First-principles data

Q: What does DFT (PBEsol) give for MoPd7 in Fmmm (remark: doubtful: it relaxed to a cell whose proportions differ from the given one's by over 8%)?
A: The density of states within about 0.4 eV of the Fermi level is 1.004 states/eV per atom.